* (10-10)-oriented ScTi2Zn6 surface in P6/mmm, no. 191, 19.1 Å thick layer: rev-vdW-DF2 electronic density of states near the Fermi level (within about 0.2 eV) 0.976 states/eV per atom
* (010)-oriented Mg4La2IrRh surface in Amm2, no. 38, 10.4 Å thick layer: HSE12s electronic density of states near the Fermi level (within about 0.2 eV) 0.525 states/eV per atom
* ZrIn2, thin film exposing the (001) face, slab thickness of about 14 Å: HSE electronic density of states near the Fermi level (within about 0.2 eV) 0.291 states/eV per atom
* (11-20)-oriented ZnNbF6 surface in P312, no. 149, 7.5 Å thick layer: GGA-PBEsol electronic density of states near the Fermi level (within about 0.2 eV) 1.060 states/eV per atom
* (001)-oriented eta-AuSn4 surface in Ccce, no. 68, 13.0 Å thick layer: GGA-PBEsol (remark: doubtful) electronic density of states near the Fermi level (within about 0.2 eV) 0.477 states/eV per atom
* (0001)-oriented Mg3Zr4 surface in P63/m, no. 176, 5.0 Å thick layer: r2SCAN+rVV10 electronic density of states near the Fermi level (within about 0.2 eV) 1.127 states/eV per atom
* (110)-oriented ordered TaW0.5Mo0.5 surface in P4/mmm, no. 123, 9.1 Å thick layer: BEEF-vdW electronic density of states near the Fermi level (within about 0.2 eV) 0.869 states/eV per atom
* V5Ir in Cmmm, no. 65: GGA-PBEsol electronic density of states near the Fermi level (within about 0.2 eV) 0.772 states/eV per atom, Hill-averaged shear modulus GH 90.87 GPa, Hill Young's modulus EH 241.9 GPa, Voigt-Reuss-Hill Poisson ratio ν_VRH 0.331, vL (polycrystal) 6.145 km/s, vt (polycrystal) 3.089 km/s
* (10-10)-oriented Sc6ZnBi2 surface in P-62m, no. 189, 6.7 Å thick layer: r²SCAN electronic density of states near the Fermi level (within about 0.2 eV) 1.199 states/eV per atom
* PtPd in P-6m2, no. 187: HSE12 electronic density of states near the Fermi level (within about 0.2 eV) 1.145 states/eV per atom, average band velocity magnitude at EF 4.356 10⁵ m/s
* (10-10)-oriented Ta2AgAl3 surface in P63/mmc, no. 194, 13.4 Å thick layer: HSE electronic density of states near the Fermi level (within about 0.2 eV) 0.257 states/eV per atom
* TaVCrC2 in R3m, (11-20) surface, 5.9 Å film: HSE electronic density of states near the Fermi level (within about 0.2 eV) 0.249 states/eV per atom, degree of spin polarisation around EF -20.64 %, largest atomic spin magnetic moment 2.220 μB
* (110)-oriented Pd5AgZn4 surface in P4/mmm, no. 123, 8.2 Å thick layer: r2SCAN+rVV10 (remark: doubtful) electronic density of states near the Fermi level (within about 0.2 eV) 0.312 states/eV per atom
* Hf3Si2 in P4/mbm, (100) surface, 7.0 Å film: BEEF-vdW electronic density of states near the Fermi level (within about 0.2 eV) 1.082 states/eV per atom
* (110)-oriented Mg2Y2Cu surface in Ibam, no. 72, 11.5 Å thick layer: HSE12 electronic density of states near the Fermi level (within about 0.2 eV) 0.659 states/eV per atom
* InGaAsSb in P4mm, no. 99: TM electronic density of states near the Fermi level (within about 0.2 eV) 0.369 states/eV per atom, average band velocity magnitude at EF 8.117 10⁵ m/s
* (010)-oriented Hf2TiMoN2 surface in Amm2, no. 38, 14.9 Å thick layer: optB88-vdW electronic density of states near the Fermi level (within about 0.2 eV) 0.664 states/eV per atom
* SrZn in Pnma, (001) surface, 6.2 Å film: r2SCAN+D3(BJ)-ATM (remark: doubtful) electronic density of states near the Fermi level (within about 0.2 eV) 0.675 states/eV per atom
* WSi2C3, thin film exposing the (010) face, slab thickness of about 14 Å, indexed in the ordered cell, C atoms nearest the surface replaced with Ge: vdW-DF3-opt1 electronic density of states near the Fermi level (within about 0.2 eV) 0.329 states/eV per atom
* Hf2ZrCN2 in Immm, no. 71: optB88-vdW electronic density of states near the Fermi level (within about 0.2 eV) 0.272 states/eV per atom
* (100)-oriented Cr3Al4 surface in I4/mmm, no. 139, 4.5 Å thick layer: GGA-PBEsol (remark: doubtful) electronic density of states near the Fermi level (within about 0.2 eV) 0.630 states/eV per atom, degree of spin polarisation around EF -15.94 %, largest atomic spin magnetic moment 3.450 μB
* (001)-oriented PdIn surface in P213, no. 198, 5.2 Å thick layer: HSE (remark: doubtful) electronic density of states near the Fermi level (within about 0.2 eV) 0.441 states/eV per atom
* ScNi2Ge2 in I4/mmm: r2SCAN+rVV10 electronic density of states near the Fermi level (within about 0.2 eV) 0.705 states/eV per atom
* TiV2Ru in F-43m, (110) surface, 10.6 Å film: vdW-DF-cx electronic density of states near the Fermi level (within about 0.2 eV) 1.210 states/eV per atom
* ordered GaAs0.5Sb0.5 in P21, no. 4: WC electronic density of states near the Fermi level (within about 0.2 eV) 0.393 states/eV per atom
* (0001)-oriented Pd3AuBi6Sb2 surface in R-3, no. 148, 4.0 Å thick layer: r²SCAN (remark: doubtful: the cells may differ in a second way, such as a distortion that only some of them made, so their differences needn't come from the stated change) electronic density of states near the Fermi level (within about 0.2 eV) 0.425 states/eV per atom
* Ti2WSi2, thin film exposing the (101) face, slab thickness of about 11 Å, indexed in the ordered cell, Ti atoms nearest the surface replaced with Nb: r²SCAN electronic density of states near the Fermi level (within about 0.2 eV) 0.445 states/eV per atom
* Nb3V in Fm-3m, (110) surface, 6.8 Å film: optB88-vdW electronic density of states near the Fermi level (within about 0.2 eV) 1.472 states/eV per atom
* (001)-oriented TiZnBi surface in I4/mmm, no. 139, 13.7 Å thick layer: r²SCAN electronic density of states near the Fermi level (within about 0.2 eV) 0.567 states/eV per atom
* (11-20)-oriented Hf6CN2 surface in P-31m, no. 162, 11.1 Å thick layer: DFT-LDA electronic density of states near the Fermi level (within about 0.2 eV) 0.949 states/eV per atom
* V2CAs2 in R-3m, no. 166, two-dimensional structure, 1 monolayer: mBEEF electronic density of states near the Fermi level (within about 0.2 eV) 0.628 states/eV per atom
* NbMo2S2Se4 in Cm, sheet, 1 layer: r²SCAN electronic density of states near the Fermi level (within about 0.2 eV) 0.448 states/eV per atom